{"compound": "hydroxyl-terminated wurtzite-type ZnO(10-10) with 3.0 terminal and 3.0 bridged OH per nm² plus 3.0 coadsorbed H2O per nm²", "system": "band of the bend of OH bonded to Zn (mixed with the torsion of OH2 bonded to Zn; 4 modes per cell), in-plane cell area of 1.3 nm²", "method": "PBEsol", "remark": "not checked against measurements", "infrared intensity per cell for polarization perpendicular to the surface [km/mol]": 16}
{"compound": "AbA/CaC/AbA-stacked 3-layer H-MoTe2", "system": "site order: bottom to top, uppercase = anion", "method": "r2SCAN+rVV10", "remark": "not checked against measurements", "⟨φ⟩_2 − ⟨φ⟩_1 (layer averages of the electrostatic potential at the atoms, numbered from the lowest layer) [mV]": 55.0, "net electron transfer from layer 1 to the overlying layer 2 [×10¹² cm⁻²]": -1.65, "⟨φ⟩_3 − ⟨φ⟩_2 (layer averages of the electrostatic potential at the atoms, numbered from the lowest layer) [mV]": -55.0, "net electron transfer from layer 2 to the overlying layer 3 [×10¹² cm⁻²]": 1.65}
{"compound": "amorphous SiO2 with 4.1 OH per nm²", "system": "reaction [C7H18NO2Si]* + Ru(tmm)(CO)3 → [C7H18NO2Si]Ru(tmm)(CO)2* + CO (Ru(tmm)(CO)3 = tricarbonyl(trimethylenemethane)ruthenium) at a full inhibitor layer of (3-aminopropyl)triethoxysilane (bound by APTES + H* → SiC7H18NO2* + C2H6O; 1.4 per nm²), less one molecule per cell,, 1.45 nm² cell", "method": "HSE06-D3(BJ)//r2SCAN+rVV10", "remark": "not checked against measurements; one patch of a glass that a learned potential made; the slab has a lower form", "reaction energy with the products still adsorbed, referenced to the separated reactants [eV]": 0.34, "overall reaction energy, separated reactants to separated products [eV]": 0.62}
{"compound": "SiCl_ads → Cl_ads + Si_ads on the (0001) surface of ruthenium", "method": "rev-vdW-DF2", "remark": "this method missed its lab check", "forward activation barrier from the adsorbed reactant [eV]": 0.45}
{"compound": "zinc-blende InP", "system": "Cl_i", "method": "r2SCAN+rVV10 with HSE06 band edges", "remark": "a lower state may be missing", "(1+/1-) CTL above the VBM [eV]": 1.01, "(1+/1-) CTL below the CBM [eV]": 0.40}
{"compound": "an O vacancy in amorphous In-Ga-Zn oxide (In:Ga:Zn = 1:1:4)", "system": "156-atom sample no. 6", "method": "HSE06 (relaxed in HSE06) + transition-state theory with r2SCAN prefactors", "remark": "a learned potential made the glass; not checked against measurements; corrected for the glass's own relaxation", "log₁₀ Dq (cm² s⁻¹), q = +2, at 100 °C": -25.1, "log₁₀ Dq (cm² s⁻¹), q = +2, at 200 °C": -20.1, "log₁₀ Dq (cm² s⁻¹), q = +2, at 300 °C": -16.8, "log₁₀ Dq (cm² s⁻¹), q = +2, at 400 °C": -14.6}
{"compound": "diamond cubic Si", "system": "(V_Si + In_Si) complex, total magnetic moment 0 μB for q = +1 and 1 μB for q = 0", "method": "DD-r2SCAN", "remark": "it has rearranged away from the named sites; such barriers missed their lab check, and real ones can be far lower", "nonradiative hole capture barrier in the Marcus approximation, charge state 0 before capture [eV]": 0.72}
{"compound": "Ni_3 on clean β-Si3N4(0001)", "system": "lowest-energy flat-lying configuration", "method": "r2SCAN+rVV10", "remark": "its magnetic state differs between methods; the surface is metastable, as it has a lower form", "shortest Ni-Ni internuclear distance in the cluster [Å]": 2.34, "minimum distance to surface N atoms [Å]": 1.82, "Bader charge transfer from the cluster to the support (positive when the cluster loses electrons) [e]": 0.79, "μ_spin(cluster), Hirshfeld [μ_B]": 3.6, "energy to detach the cluster from the support with its shape held frozen (positive if bound) [eV]": 9.58}
{"compound": "NiCl2(s)", "space_group": "R-3m", "system": "etch reaction NiCl2(s) + NH3(g) → NiCl(NH2)(g) + HCl(g)", "method": "r2SCAN+rVV10", "overall reaction energy per atom removed [eV]": 3.57}
{"compound": "amorphous In-Zn mixed oxide with a molar In-to-Zn ratio of 1:1", "system": "Zn atom (bonded to 4 O; 2.95 Å from the defect) at an O vacancy holding two H (charge 0; as two H on metals; the missing O was bonded to 3 In and 1 Zn; nearest metals Zn at 1.9 Å, In at 2.1 Å, In at 2.2 Å, In at 2.7 Å and Zn at 3.2 Å)", "method": "r²SCAN", "remark": "not checked against measurements; a learned potential made the glass; with the core hole its sign may differ", "ΔEB(Zn 1s, initial state) with respect to the pristine-film Zn average [eV]": -0.33, "defect-induced initial-state shift in the Zn 1s binding energy of the same atom [eV]": -0.07}
{"compound": "α-In2Se3-structured Ga2Se3 single layer", "system": "under -2% biaxial strain, relaxed from a polar initial structure, fourfold-coordinated metal at the bottom and sixfold-coordinated metal on top", "method": "LDA", "remark": "not checked against measurements", "E_VBM − E_vac (top side) [eV]": -5.977, "E_CBM w.r.t. the vacuum above the top surface [eV]": -5.038}
{"compound": "wurtzite GaN", "system": "V_Ga, charge -2, spin 1/2, about Cs symmetry, nucleus: Ga with 4 N at 1.94 to 1.96 Å, 4.74 Å from the atom with the most spin, mean of 2 alike", "method": "DD-PBE0 on HSE06 geometries", "⁶⁹Ga nuclear quadrupole coupling eQV_zz/h [MHz]": 2.95, "spin density integrated over the atom's Voronoi cell [electrons]": 0.003}
{"compound": "aqueous cleavage of the Si-O bond of Si(CH3)3-OSi(OH)3 (a cluster model of a silylated oxide or low-k film) by NH2OH (by its O)", "system": "3 extra explicit H2O, [etchant] = 1 M, direct route, no adduct", "method": "ωB97M-V/SMD//B3LYP-D4", "remark": "this method missed its lab check; the change with temperature is unreliable; a lower path may exist", "ΔG‡ at 80 °C (maximum rise in G from the reactants or any prior minimum) [kJ/mol]": 127.2, "common logarithm of the transition-state theory (TST) rate per bond per second in 1 molar etchant at 80 °C": -5.9}
{"compound": "amorphous In-Zn mixed oxide with a molar In-to-Zn ratio of 2:1", "system": "O atom (bonded to 3 In and 1 Zn; to 2 In and 2 Zn without the defect; 3.01 Å from the defect) at interstitial H (charge -1; as a hydroxyl; nearest metals Zn at 2.3 Å, Zn at 2.5 Å, In at 2.7 Å, In at 2.9 Å and In at 2.9 Å)", "method": "r²SCAN", "remark": "such values missed their lab check; a learned potential made the glass; it may ionize in a larger cell; metals trap two of the electrons, and in HSE06 such forms are almost never as stable as charge +1; includes a lasting rearrangement of the glass", "C_Q(¹⁷O) [MHz]": -2.72, "quadrupolar asymmetry parameter ηQ": 0.14}
{"compound": "polar orthorhombic (Pca21) HfO2 with Ce on 12.5% of the cation sites, with the dopants filling adjacent cation planes in turn, normal to the polar phase's b axis", "system": "stress-free, Hf28Ce4O64 cell, single domain, axis 1 the long one and 3 along the polarization as counted from fluorite", "method": "PBEsol", "remark": "not checked against measurements", "stiffness tensor element c11 [GPa]": 361, "stiffness tensor element c22 [GPa]": 384, "stiffness tensor element c33 [GPa]": 376, "stiffness tensor element c23 [GPa]": 136, "stiffness tensor element c13 [GPa]": 123, "stiffness tensor element c12 [GPa]": 147}
{"compound": "amorphous Al2O3 with 7.2 F per nm²", "system": "N atom (bonded to 2 C, and to Al of the surface) of intact adsorbed pyridine, coverage 0.90 per nm²", "method": "r2SCAN on r2SCAN+rVV10 geometries", "remark": "one small patch, and a learned potential made the glass; the surface is metastable, as it has a lower form", "N Bader charge (ground state) [e]": -1.47, "Q_Bader of N (final state, incl. core-hole charge) [e]": -1.27, "gain in QTAIM electron population of the adsorbate due to the core hole (exaggerates the charge transfer)": 0.10}